Within MS-B86bl, PtPdTe3Se (P3m1) (remark: doubtful: it includes the strain energy of another functional's geometry) is found to have an energy of formation of -0.4 eV/atom.

The (10-10) surface of Sc4PdCu2Ga intermetallic (R-3m) (4.0 Å film) was studied in PET-OMat-S (machine-learned potential), where its surface energy equals 1.3 J/m2.

Within r²SCAN, the (001) surface of La5PSe4 (I4/mmm) (15.0 Å film) is found to have a surface energy of 0.6 J/m2.

AgGaTe2 (Pmn21) was studied in LDA, where its density of states within about 0.4 eV of the Fermi level equals 0.148 states/eV per atom.

GaAl4P2As3(11-20) surface (R3m) (4.0 Å film) was studied in PET-OMAD-S (machine-learned potential), where its surface energy equals 0.7 J/m2.

Within WC, ordered MgSe0.5S0.5 (P-4m2) is found to have an elastic Debye temperature of 281.6 K.

Within r²SCAN, the (11-20) surface of titanium rhodium nickel antimonide (Ti2RhNiSb2) (R3m) (4.2 Å film) is found to have an electron affinity of 4.2 eV.

strontium molybdenum tungsten oxide (Sr2MoWO8) (I-4m2) was studied in MACE-MPA-0 (machine-learned potential), where its shear modulus (Hill average) equals 20.39 GPa, its Young's modulus (Hill average) equals 54.94 GPa, its highest zone-centre vibration of the computed cell equals 883.5 cm⁻¹, its energy of mixing from SrWO4 and SrMoO4 in the I41/amd structure equals -4.394 meV/atom, its Poisson's ratio (Hill average) equals 0.347 and its longitudinal speed of sound in a polycrystal equals 4.364 km/s.

Within MACE-MPA-0+D3(BJ) (machine-learned potential), RbBaHgBi intermetallic (F-43m) (remark: without LO-TO splitting) is found to have a top optical phonon of 97 cm-1.

CoCu8 intermetallic (I4/mmm) was studied in HSE06 (remark: doubtful: it includes the strain energy of another functional's geometry), where its energy of formation equals 0.0 eV/atom.

A neutral N monovacancy (next to 2 Hf and 4 Ti) in HfTi4C2N3 (C2/m) (30-atom cell, from the pure elements) was studied in rev-vdW-DF2 (remark: doubtful: it includes the strain energy of another functional's geometry), where its defect formation energy equals 3.3 eV.

Within HSE06, Cu substituting for Au in Hf5Co2Au (I4/mcm) (1 in 4) is found to have a density of states within about 0.4 eV of the Fermi level of 0.628 states/eV per atom.

A neutral Sn monovacancy (next to 3 Ge and 1 Sn) in ordered Sn0.5Ge0.25Si0.25 (P-6m2) (32-atom cell) was studied in LDA, where its density of states within about 0.4 eV of the Fermi level equals 0.200 states/eV per atom.

Within HSE06, the (010) surface of zirconium iridium phosphide (Zr2IrP) (P2_1/m) (7.6 Å film) (remark: doubtful: it includes the strain energy of another functional's geometry) is found to have a surface energy of 2.0 J/m2.

Within rev-vdW-DF2, the (100) surface of Pd2TeSe2S (P21) (12.2 Å film) is found to have a density of states within about 0.2 eV of the Fermi level of 0.383 states/eV per atom.

Within PBEsol, cesium yttrium cadmium bromide (CsYCdBr6) (P312) is found to have a bulk modulus of 12 GPa.

Within LDA, hafnium zirconium cobalt silicide (HfZrCoSi2) (I-4m2) is found to have a net moment of 0.2 μB/atom.

Within LDA, a neutral S vacancy (6-fold site) in Bi2Sb2S3Te3 (C2/m) (30-atom cell, from the pure elements) (remark: doubtful: it includes the strain energy of another functional's geometry) is found to have a defect formation energy of 2.4 eV.

A neutral Ca-on-Sr antisite in Sr2CaSbBr3 (P4/mmm) (28-atom cell, from the pure elements) was studied in r²SCAN, where its defect formation energy equals 0.2 eV.

Within r²SCAN, a neutral Pb self-interstitial in zirconium lead oxide (Zr3PbO8) (I-42m) (24-atom cell, from the pure elements) is found to have a defect formation energy of 5.8 eV.

The (010) surface of strontium zirconium tin oxide (Sr2ZrSnO6) (P2_1/c) (5.8 Å film) was studied in HISS, where its electron affinity equals 1.6 eV.

Al3PAs2(100) surface (I-4m2) (6.0 Å film) was studied in LDA (remark: doubtful: it includes the strain energy of another functional's geometry), where its surface energy equals 1.0 J/m2.

Within Stillinger-Weber (force field), Cd2ZnSe2Te (Cm) is found to have a volume of 28 Å³/atom.

Within r²SCAN, a neutral N monovacancy (next to 1 Al, 1 Ga and 2 In) in indium gallium aluminum nitride (In3Ga2AlN6) (P2) (24-atom cell, from the pure elements) is found to have a defect formation energy of 3.1 eV.

Within r²SCAN, the (010) surface of Au3Ag2CuIn2 (Cm) (7.5 Å film) is found to have a density of states within about 0.2 eV of the Fermi level of 0.280 states/eV per atom.

titanium tungsten nitride (TiWN2) (P3m1) was studied in optB88-vdW, where its density of states within about 0.2 eV of the Fermi level equals 0.623 states/eV per atom.

Substitutional In on the Mo site in niobium molybdenum rhenium selenide (Nb2MoReSe8) (Pmm2) (1 in 4) was studied in LDA, where its density of states within about 0.4 eV of the Fermi level equals 0.486 states/eV per atom.

Within r²SCAN, the (100) surface of FeCo4 intermetallic (I4/m) (9.4 Å film) is found to have a net moment of 2.1 μB/atom.

A neutral Zr-on-Pb antisite in Zr5Pb3Sb (P63/mcm) (36-atom cell) was studied in BEEF-vdW, where its density of states within about 0.4 eV of the Fermi level equals 0.643 states/eV per atom.

Within HISS, a neutral Hf monovacancy in hafnium nickel silicide (HfNi2Si2) (P4/nmm) (40-atom cell) is found to have a density of states within about 0.4 eV of the Fermi level of 0.352 states/eV per atom.

A neutral Fe monovacancy in barium iron phosphide (BaFeP) (P4/nmm) (24-atom cell) was studied in HSE12s, where its density of states within about 0.4 eV of the Fermi level equals 0.473 states/eV per atom.

CdZnS2 (Cm) was studied in LDA, where its theoretical widest gap near the Fermi level equals 1.420 eV and its theoretical gap between filled and empty levels equals 1.420 eV.